DFT results

Task: estimate the r2SCAN+SOC result for MgY4Zn2Al (R-3m).
Answer: density of electronic states g(E) within roughly 0.4 eV on either side of the Fermi level 0.761 states/eV per atom

Task: estimate the optB88-vdW result for a neutral Sr vacancy in SrMg6Sn2 (P4/mmm) (36-atom cell).
Answer: density of electronic states g(E) within roughly 0.4 eV on either side of the Fermi level 0.358 states/eV per atom

Q: What does SCAN give for Ta5Al3 intermetallic (No. 65)?
A: The density of electronic states g(E) within roughly 0.4 eV on either side of the Fermi level is 0.593 states/eV per atom.

Q: What does r2SCAN+SOC give for Sn on the Al site (SnAl) (8-fold site) in Ca3Ag2Al9 intermetallic (No. 12) (substituted fraction x = 1/18)?
A: The density of electronic states g(E) within roughly 0.4 eV on either side of the Fermi level is 0.278 states/eV per atom.

Task: estimate the DFT-r2SCAN result for Cd on the Al site (CdAl) (8-fold site) in HfNi4Al3 intermetallic (No. 166) (substituted fraction x = 1/12).
Answer: density of electronic states g(E) within roughly 0.4 eV on either side of the Fermi level 0.491 states/eV per atom

Task: estimate the DFT-r2SCAN result for Ag on the Au site (AgAu) (3-fold site) in strontium gold germanide (Sr2Au6Ge3) (No. 157) (substituted fraction x = 1/18).
Answer: density of electronic states g(E) within roughly 0.4 eV on either side of the Fermi level 0.368 states/eV per atom

Task: estimate the DFT (LDA) result for Ge on the Al site (GeAl) (5-fold site) in Ca2MgZn4Al3 intermetallic (No. 21) (substituted fraction x = 1/9).
Answer: density of electronic states g(E) within roughly 0.4 eV on either side of the Fermi level 0.402 states/eV per atom

Task: estimate the DFT-r2SCAN result for the neutral In vacancy (VIn) (site 3 of 3) in ordered BaIn2Ge0.5Sn1.5 (No. 115) (30-atom supercell).
Answer: density of electronic states g(E) within roughly 0.4 eV on either side of the Fermi level 0.357 states/eV per atom

Q: What does BEEF-vdW give for TiIrSi (P31m) (remark: doubtful: the average over energy may be far from the value at the Fermi level itself, and can even change the other way)?
A: The density of electronic states g(E) within roughly 0.4 eV on either side of the Fermi level is 0.668 states/eV per atom.

Q: What does DFT-PBEsol give for In substituting for Fe in L10 FePt (P4/mmm) (1 in 16)?
A: The density of electronic states g(E) within roughly 0.4 eV on either side of the Fermi level is 0.751 states/eV per atom, the electron spin polarization in an energy window around EF is -36.28 %, the net spin magnetisation per cell is 48.58 μB and the maximum spin magnetic moment on a single atom is 2.961 μB.

Task: estimate the DFT (LDA) result for a neutral Y vacancy (next to 8 Mg and 6 Y) in Mg2Y3Sc (P4/mmm) (54-atom cell).
Answer: density of electronic states g(E) within roughly 0.4 eV on either side of the Fermi level 1.406 states/eV per atom

Q: What does DFT-PBEsol give for the neutral Mg vacancy (VMg) (site 3 of 5) in Mg14InSn intermetallic (No. 123) (32-atom supercell)?
A: The density of electronic states g(E) within roughly 0.4 eV on either side of the Fermi level is 0.416 states/eV per atom.